[DFT-r2SCAN] a-InGaZnO₄ obtained at a quenching rate of 3 K ps⁻¹, In atom (bonded to 5 O; 3.83 Å from the defect) at an O vacancy (charge +2; the missing O was bonded to 3 In; nearest metals In at 2.3 Å, In at 2.6 Å, In at 2.7 Å, Ga at 2.8 Å and Ga at 3.1 Å) (remark: such values missed their lab check, which had only other elements; a learned potential made the glass): ¹¹⁵In nuclear quadrupole coupling constant (C_Q) = 314 MHz, η_Q = 0.26